Simulation summary

At the r2SCAN+rVV10 and HSE06 level, Br₆Eu₄O (P6₃mc) shows a highest electromechanical coupling k² in the thickness-shear mode of 0.6 %, a maximum clamped-film piezoelectric constant e_31,f of 0.13 C m⁻² and a highest figure of merit for piezoelectric energy harvesting of 0.21 GPa.